First-principles data

Q: What does DFT-PBE give for InCuH2O2 (P-4m2, #115) (at 6 GPa)?
A: The volume is 10.4 Å³ per atom.